amorphous In-Ga-Zn-O (In:Ga:Zn = 2:1:1), H atom (neighbours In at 1.80 Å (which has 4 O); nearest O at 2.62 and 2.65 Å) at interstitial H (charge -1; as H on metal; nearest metals In at 1.8 Å, Ga at 2.4 Å, In at 2.6 Å, In at 3.2 Å and Zn at 3.4 Å) / HSE06 on r2SCAN geometries (remark: such values missed their lab check, which had only other elements; a learned potential made the glass; usually not the lowest form at this charge; includes a lasting rearrangement of the glass) / ²H QCC (C_Q): 0.053 MHz / asymmetry parameter η of the electric field gradient tensor: 0.09
SiH3OH* dissociation into SiH3* and OH* on W(110) / optB88-vdW//rev-vdW-DF2 (remark: not checked against measurements) / reaction energy with each species adsorbed separately: -0.18 eV
Mo(NH3)(CO)3/β-Mo2N(001) (mixed Mo/N termination) / optB88-vdW//rev-vdW-DF2 (remark: the same calculation in rev-vdW-DF2 missed its lab check) / reaction energy of formation from solid molybdenum and the gases CH4, H2O, NH3 and H2: 2.17 eV
a-HfO2 with a surface OH coverage of 6.7 per nm², reaction [C2H5S]* + Hf(NMe2)4 → NMe2* + [C2H5S]Hf(NMe2)3 (Hf(NMe2)4 = tetrakis(dimethylamido)hafnium) at a full inhibitor layer of ethanethiol (bound by EtSH + OH* → C2H5S* + H2O; 3.3 per nm²), less one molecule per cell,, 1.19 nm² surface unit cell / r2SCAN+rVV10 (remark: not checked against measurements; in the adsorbed product the ligand only bridges to the surface; one patch of a glass that a learned potential made) / final-state energy with products adsorbed, relative to reactants at infinite separation: -1.03 eV
pristine (010) facet of Pnma NiSi (smallest lattice constant b), surface Si atom (bonded to 4 Ni and Si, and to Cl of the adsorbate; 0.1 Å above the adsorbate-free surface's top heavy atom) beside reacted GaCl3 (split into Cl2Ga (on Ni and Si) and Cl (on Si)), surface coverage 0.89 nm⁻² / r2SCAN ΔSCF on r2SCAN+rVV10 geometries (remark: its lab check passed, but had no case like this; the thin slab distorts; the surface is metastable, as it has a lower form; other products may be lower) / EB(Si 2p3/2) (EF = 0, calibrated to one experimental line): 99.77 eV / Si 2p3/2 chemical shift referenced to the substrate's own Si 2p3/2 line: 0.21 eV / Si 2p3/2 XPS shift due to initial-state effects, measured from the substrate's own peak: 0.11 eV / final-state contribution to the Si 2p3/2 core-level shift relative to the substrate peak: 0.10 eV
rutile phase of TiO2, (111) epilayer at 25% of the pseudomorphic strain on WO2, SG C2/c / DFT-PBEsol (remark: not checked against measurements) / calculated band gap Eg: 1.9 eV
theta-Al2O3 [C2/m], (N_O + V_Al) complex, most stable geometry for each charge state / DFT-HSE06 (remark: the supercell may bias an open shell's anisotropy; not checked against measurements) / ∂E^f/∂ε_biax, (001) plane, tensile ε > 0, q = -2, EF = VBM: 136 meV/% / formation energy change per unit tensile strain under [100] uniaxial stress, q = -2, EF at the valence band maximum: -44 meV/%
amorphous Ga-Zn-O with Ga:Zn = 5:1, Zn atom (bonded to 5 O at 1.95 to 2.18 Å), quenched structure 1, no defects / LAK on r2SCAN geometries (remark: such values missed their lab check; a learned potential made the glass) / ⁶⁷Zn quadrupole coupling constant (C_Q): 21.7 MHz
an O vacancy in amorphous In-Ga oxide (In:Ga = 1:5), 180-atom sample no. 7, Fermi level at the conduction band minimum, against ½O2 / DFT-HSE06 (remark: a learned potential made the glass; not checked against measurements) / E_form,min + E_mig (long-range), charge +2: 4.21 eV
amorphous Al2O3/bixbyite In2O3(001) interface with one nearby In atom replaced by Sn, distance to interface 1: 6.6 Å, bixbyite In2O3 side / HISS (remark: one site in one model; shallow levels aren't counted) / equilibrium charge state at any Fermi energy within the band gap of bixbyite-phase In2O3: 1 e
sphalerite ZnSe, Zr_Zn / DFT-HSE06 / Zr–Se nearest-neighbour bond length for charge +2: 2.54 angstrom / off-center displacement of Zr (charge state +2): 0.09 angstrom / Zr–Se nearest-neighbour bond length for charge +1: 2.59 angstrom / off-center displacement of Zr (charge state +1): 0.08 angstrom
an isolated pair of neutral I and Tl atoms, lowest electronic state found / scalar-relativistic r2SCAN / HOMO level at 0.9 Å separation: -2.98 eV / HOMO level at 1 Å separation: -2.89 eV / HOMO level at 1.1 Å separation: -3.12 eV / HOMO level at 1.2 Å separation: -3.42 eV / HOMO level at 1.3 Å separation: -3.69 eV / HOMO level at 1.4 Å separation: -3.91 eV
amorphous MoO3 with an OH density of 4.1 nm⁻², as a model of native Mo oxide, reaction O-H* + Ru(dmpd)2 → O-Ru(dmpd)* + Hdmpd (Ru(dmpd)2 = bis(2,4-dimethylpentadienyl)ruthenium), 1.46 nm² surface unit cell / optB88-vdW//r2SCAN+rVV10 (remark: r2SCAN+rVV10 missed its lab check on barriers; from a constrained structure, not a true saddle; one patch of a glass that a learned potential made) / transition-state energy relative to the separated reactants: -0.34 eV
a-InGaZnO4 model prepared by cooling at 3 K/ps, O atom (neighbours In at 2.06 Å (which has 5 O), In at 2.12 Å (5 O), In at 2.20 Å (6 O); 2.49 Å from the defect) at interstitial H (charge -1; as H on metal; nearest metals Zn at 1.7 Å, In at 1.8 Å, In at 2.8 Å, Ga at 3.3 Å and Zn at 3.5 Å) / DFT-r2SCAN (remark: such values missed their lab check; a learned potential made the glass; usually not the lowest form at this charge) / ¹⁷O quadrupole coupling C_Q (eQV_zz/h): 5.96 MHz / asymmetry parameter η of the electric field gradient tensor: 0.26
isolated neutral Ni–Sn atom pair, lowest-lying state found, measured from the free-atom dissociation limit / scalar-relativistic Hartree-Fock (remark: not checked against measurements) / E_int at R = 0.7 Å: 649.4 eV / E_int at R = 0.8 Å: 399.8 eV / E_int at R = 0.9 Å: 253.8 eV / E_int at R = 1 Å: 163.4 eV / E_int at R = 1.1 Å: 103.8 eV / E_int at R = 1.2 Å: 66.21 eV
Si [Fd-3m], potassium interstitial at the extrinsic Frank partial, Burgers vector 1/3⟨111⟩, line along ⟨110⟩, fault plane (111), core structure: 5/7 ring, with every atom fourfold, one defect per 15.4 Å of line / DFT-r2SCAN (remark: this method missed its lab check) / defect–dislocation binding energy at midgap EF, q = 0 at the core and q = +1 in the bulk, positive for attraction: 3.06 eV / Eb to the dislocation (q = +1, Eb > 0 attractive): 2.87 eV / Eb to the dislocation (q = 0, Eb > 0 attractive): 3.41 eV